Simulation summary

| Compound | System | Theory | Remark | Result |
|---|---|---|---|---|
| clean Ru(0001) | reaction Al(iBu)3 → AlC4H9* + C4H9* + C4H9* (in which further bonds part too; Al(iBu)3 = triisobutylaluminium), 1.57 nm² periodic slab, gas held at 10 Pa | transition-state theory on r²SCAN+rVV10 | this method missed its lab check on sticking probabilities; an upper limit; no saddle was found; other bonds change too | log10 of the net turnover frequency in s⁻¹ at 150 °C, neglecting competing reactions 4.3; log10 of the net turnover frequency in s⁻¹ at 250 °C, neglecting competing reactions 4.2; log10 of the net turnover frequency in s⁻¹ at 350 °C, neglecting competing reactions 4.2; log10 of the net turnover frequency in s⁻¹ at 450 °C, neglecting competing reactions 4.1 |
| gaseous CoCp(CO)(N2) | name: carbonyl(cyclopentadienyl)(dinitrogen)cobalt | binary-encounter-Bethe (BEB) theory on Hartree-Fock orbitals with an ωB97M-V threshold | not checked against measurements; its ionization threshold is unsure; Hartree-Fock's electronic state may differ from DFT's; a ground state's spin is unsure | total cross section for ionization by electron impact at 8 eV 0.230 Å²; total cross section for ionization by electron impact at 10 eV 0.750 Å²; total cross section for ionization by electron impact at 12 eV 1.45 Å²; total cross section for ionization by electron impact at 15 eV 2.67 Å²; total cross section for ionization by electron impact at 20 eV 5.59 Å²; total cross section for ionization by electron impact at 30 eV 11.1 Å² |